Simulation summary

Calculations on EuPdP (P63/mmc, No. 194) with r2SCAN meta-GGA yield a bare intraband plasma frequency ħω_p of 3.73 eV, a minimum unscreened plasma energy over polarizations of 1.39 eV, a lowest bulk plasmon energy of 13.97 eV, a solar energy absorption of an opaque layer of 49 %, a visible light transmittance of a 10 nm film of 42 % and a spectral extent of optical hyperbolicity of 0.13 eV. Calculations on Zr2AuGa2 (P4/mbm, No. 127) with r2SCAN meta-GGA yield a bare intraband plasma frequency ħω_p of 2.54 eV, a minimum unscreened plasma energy over polarizations of 1.82 eV, a lowest bulk plasmon energy of 14.79 eV, a solar energy absorption of an opaque layer of 48 %, a visible light transmittance of a 10 nm film of 22 % and a spectral extent of optical hyperbolicity of 0.05 eV. With r2SCAN meta-GGA, we obtain for Hf3Mo2Ga3 (P63/mcm, No. 193) a bare intraband plasma frequency ħω_p of 2.43 eV, a minimum unscreened plasma energy over polarizations of 2.21 eV, a lowest bulk plasmon energy of 18.75 eV, a solar energy absorption of an opaque layer of 45 %, a visible light transmittance of a 10 nm film of 20 % and a spectral extent of optical hyperbolicity of 0.00 eV. With r2SCAN meta-GGA, we obtain for Y2RhIr3Ge4 (P-4m2) a bare intraband plasma frequency ħω_p of 3.92 eV, a minimum unscreened plasma energy over polarizations of 2.25 eV, a lowest bulk plasmon energy of 18.86 eV, a −ε_1/ε_2 at 633 nm of 0.14, a solar energy absorption of an opaque layer of 43 % and a visible light transmittance of a 10 nm film of 29 %.